At the DFT-r2SCAN level, In3C2F [Pnma] shows a crystal density of 4.82 g/cm3, an energy above the convex hull of competing phases of 593 meV/atom, a cohesive energy Ec of 3.92 eV/atom and a total DOS at the Fermi energy of 0.05 per eV per atom.
At the DFT-r2SCAN level, Ga2O3 [Pbcn] shows a crystal density of 6.63 g/cm3, an energy above the convex hull of competing phases of 77 meV/atom and a cohesive energy Ec of 4.85 eV/atom. In experiments on Ga2O3 (C2/m), the cohesive energy is 4.94 eV per atom (heats of formation). In experiments on Ga2O3 (alpha, R-3c), the density is 6.44 g/cm³.
At the DFT-r2SCAN level, Hf4Mn3Co2Ga3 [C2/m] shows a crystal density of 10.74 g/cm3, an energy above the convex hull of competing phases of 88 meV/atom, a cohesive energy Ec of 4.77 eV/atom and a total DOS at the Fermi energy of 0.52 per eV per atom.
At the r2SCAN+rVV10 level, SnNbF6 [P4_2/nmc] shows a crystal density of 4.92 g/cm3, an energy above the convex hull of competing phases of 1 meV/atom and a cohesive energy Ec of 4.94 eV/atom.
According to r2SCAN+rVV10, HfSbPS6 [P2_1/c] has a crystal density of 3.69 g/cm3, an energy above the convex hull of competing phases of 29 meV/atom and a cohesive energy Ec of 4.28 eV/atom.
At the DFT-r2SCAN level, SrCuIn5 [Cmmm] shows a crystal density of 6.74 g/cm3, an energy above the convex hull of competing phases of 13 meV/atom, a cohesive energy Ec of 2.83 eV/atom and a total DOS at the Fermi energy of 0.27 per eV per atom.
According to DFT-r2SCAN, LiMn2N3 [R-3m] has a crystal density of 4.34 g/cm3, an energy above the convex hull of competing phases of 199 meV/atom, a cohesive energy Ec of 4.09 eV/atom and a total DOS at the Fermi energy of 0.27 per eV per atom.
According to DFT-r2SCAN, PrCoCH [P4_2/mmc] has a crystal density of 6.97 g/cm3, an energy above the convex hull of competing phases of 198 meV/atom and a total DOS at the Fermi energy of 0.28 per eV per atom.
According to DFT-r2SCAN, K3Na2Sr3Nb4Mo4O24 [C2] has a crystal density of 5.21 g/cm3, an energy above the convex hull of competing phases of 15 meV/atom, a cohesive energy Ec of 5.82 eV/atom and a total DOS at the Fermi energy of 0.17 per eV per atom.
At the r2SCAN+rVV10 level, YAu3P2 [C2/m] shows a crystal density of 8.98 g/cm3, a cohesive energy Ec of 4.26 eV/atom and a total DOS at the Fermi energy of 0.102 per eV per atom.
At the DFT-r2SCAN level, ScIn3O6 [P-1] shows a crystal density of 6.67 g/cm3, an energy above the convex hull of competing phases of 54 meV/atom and a cohesive energy Ec of 5.13 eV/atom.
According to r2SCAN+rVV10, Al5BiP4 [Cmc2_1] has a crystal density of 3.49 g/cm3, an energy above the convex hull of competing phases of 52 meV/atom and a cohesive energy Ec of 4.08 eV/atom.
According to r2SCAN+rVV10, Zn2TeS [Pca21] has a crystal density of 5.16 g/cm3, an energy above the convex hull of competing phases of 37 meV/atom and a cohesive energy Ec of 2.95 eV/atom.
At the r2SCAN+rVV10 level, NiSe4 [C2/m] shows a crystal density of 4.76 g/cm3, an energy above the convex hull of competing phases of 252 meV/atom, a cohesive energy Ec of 3.10 eV/atom and a total DOS at the Fermi energy of 0.31 per eV per atom.
At the DFT-r2SCAN level, La2MgGeO6 [P2_1/c] shows a crystal density of 6.65 g/cm3, an energy above the convex hull of competing phases of -26 meV/atom and a cohesive energy Ec of 6.15 eV/atom.
At the DFT-r2SCAN level, BaNiAlSi2 [Pnma] shows a crystal density of 4.47 g/cm3, an energy above the convex hull of competing phases of 182 meV/atom, a cohesive energy Ec of 4.29 eV/atom and a total DOS at the Fermi energy of 0.38 per eV per atom.
At the r2SCAN+rVV10 level, PtTiF7 [I4/mmm] shows a crystal density of 5.18 g/cm3, an energy above the convex hull of competing phases of 236 meV/atom and a cohesive energy Ec of 4.32 eV/atom.
At the DFT-r2SCAN level, NaSr3Nb6W3Te3O36 [P-3m1] shows a crystal density of 5.47 g/cm3, an energy above the convex hull of competing phases of 119 meV/atom, a cohesive energy Ec of 5.76 eV/atom and a total DOS at the Fermi energy of 0.08 per eV per atom.
At the DFT-r2SCAN level, PdSc2O4 [P-1] shows a crystal density of 4.93 g/cm3, an energy above the convex hull of competing phases of 128 meV/atom and a cohesive energy Ec of 6.15 eV/atom.
At the r2SCAN+rVV10 level, Zn2WO5 [P-1] shows a crystal density of 6.89 g/cm3, an energy above the convex hull of competing phases of 40 meV/atom and a cohesive energy Ec of 5.27 eV/atom.
According to DFT-r2SCAN, Mg2Au [Pnma] has a crystal density of 7.20 g/cm3, an energy above the convex hull of competing phases of -10 meV/atom, a cohesive energy Ec of 2.79 eV/atom and a total DOS at the Fermi energy of 0.34 per eV per atom.
At the r2SCAN+rVV10 level, Fe3Ni3Sb4 [P2/m] shows a crystal density of 8.42 g/cm3, an energy above the convex hull of competing phases of 16 meV/atom, a cohesive energy Ec of 4.22 eV/atom and a total DOS at the Fermi energy of 0.49 per eV per atom.
According to DFT-PBEsol, Pd5Te [P6_322] has a crystal density of 11.75 g/cm3, an energy above the convex hull of competing phases of 12 meV/atom and a total DOS at the Fermi energy of 0.83 per eV per atom.
At the r2SCAN+rVV10 level, CuCo2Se3 [C2/m] shows a crystal density of 6.57 g/cm3, an energy above the convex hull of competing phases of 92 meV/atom, a cohesive energy Ec of 3.94 eV/atom and a total DOS at the Fermi energy of 0.39 per eV per atom.